DFT results

Formula, Space group, Functional, Remark, Result
triclinic Au2Br5I3Tl2, P1, r²SCAN+rVV10, -, hole mass (harmonic mean over directions) 1.316 m_e; highest zone-centre vibration of the computed cell 238.9 cm⁻¹; energy of mixing from AuTlBr4 and AuTlI4 in the C2/m structure -1.857 meV/atom
MgZn3Si2S8, R-3m, PBEsol, -, hole mass (harmonic mean over directions) 0.504 m_e; shear modulus (Hill average) 37.43 GPa; Young's modulus (Hill average) 98.68 GPa; highest zone-centre vibration of the computed cell 449.6 cm⁻¹; energy of mixing from Mg2SiS4 and Zn2SiS4 in the Fd-3m structure 3.138 meV/atom; Poisson's ratio (Hill average) 0.318
orthorhombic S2Te3Zn5, Imm2, N12, -, hole mass (harmonic mean over directions) 0.373 m_e
Al2S2Se, Immm, rev-vdW-DF2, -, hole mass (harmonic mean over directions) 0.436 m_e; shear modulus (Hill average) 47.07 GPa; Young's modulus (Hill average) 114.2 GPa; Poisson's ratio (Hill average) 0.213; longitudinal speed of sound in a polycrystal 6.197 km/s
TlSbF6, C2/m, rMGGAC, doubtful, hole mass (harmonic mean over directions) 2.330 m_e
RbAuSe2O8, P-1, r²SCAN+D4, -, hole mass (harmonic mean over directions) 2.554 m_e
orthorhombic Br2ILa, Cmcm, r²SCAN, -, hole mass (harmonic mean over directions) 0.899 m_e; shear modulus (Hill average) 9.83 GPa; Young's modulus (Hill average) 24.41 GPa; Poisson's ratio (Hill average) 0.242; longitudinal speed of sound in a polycrystal 2.391 km/s; transverse speed of sound in a polycrystal 1.395 km/s
CsYIn2Br6, R3, r²SCAN, -, hole mass (harmonic mean over directions) 1.034 m_e; elastic constant C11 15.56 GPa; elastic constant C12 15.68 GPa; elastic constant C13 9.35 GPa; elastic constant C33 9.75 GPa; elastic constant C44 4.11 GPa
monoclinic PbSe3SrTeZn2, Pm, vdW-DF3-opt1, doubtful, hole mass (harmonic mean over directions) 0.469 m_e
trigonal Sc2O2S (scandium oxysulfide), P-3m1, PBEsol, -, hole mass (harmonic mean over directions) 0.682 m_e; shear modulus (Hill average) 77.88 GPa; Young's modulus (Hill average) 198.9 GPa; elastic constant C11 243.2 GPa; elastic constant C12 108.2 GPa
cubic InLiNbRh, F-43m, r²SCAN, -, hole mass (harmonic mean over directions) 0.299 m_e
rhombohedral Al5As3In2P4, R3m, AM05, -, hole mass (harmonic mean over directions) 0.245 m_e
trigonal AlInN3Sc, P-3m1, r²SCAN+SOC, -, hole mass (harmonic mean over directions) 0.633 m_e
monoclinic AgSO3 (silver dithionate), P21/m, r²SCAN, -, hole mass (harmonic mean over directions) 1.501 m_e
tetragonal LiBS2 (lithium metathioborate), I-42d, rev-vdW-DF2, -, hole mass (harmonic mean over directions) 0.489 m_e
rhombohedral Al3CuGaInS8, R3m, PBEsol, -, hole mass (harmonic mean over directions) 0.875 m_e; shear modulus (Hill average) 38.81 GPa; Young's modulus (Hill average) 101.9 GPa; elastic constant C11 156.7 GPa; elastic constant C12 62.56 GPa